Simulation summary

With optB86b-vdW, we obtain for an antiparallel bilayer of PtSe2 on GaSe sliding from AbbA BaC to AbbA CbA stacking (anion positions in capital letters, lowest plane first, strained to remove the lattice mismatch) (remark: not checked against measurements; sensitive to the choice of valence shells) an interlayer binding energy (in AbbA CbA stacking) of 20.58 meV/Å², a sliding barrier (out of AbbA CbA stacking) of 22.08 meV per unit cell, a sliding barrier per area (out of AbbA CbA stacking) of 1.821 meV/Å², a sliding barrier (out of AbbA BaC stacking) of 13.85 meV per unit cell and a peak interlayer shear stress (out of AbbA CbA stacking) of 429 MPa. With optB86b-vdW, we obtain for a stack of α-In2Se3 (fourfold side up), α-In2Se3 (fourfold side down) and α-In2Se3 (fourfold side down) (bottom to top) in AcBbA BaAcB AbBcA stacking (sites lettered from the bottom, anions in capitals) (remark: not checked against measurements; rough, as the gap is nearly or fully closed) an E_b per interface of 19.28 meV/Å², a change in electrostatic potential from the bottom vacuum to the top vacuum of -586.2 mV and an out-of-plane 2D polarization (positive upward) of -5.190 pC/m.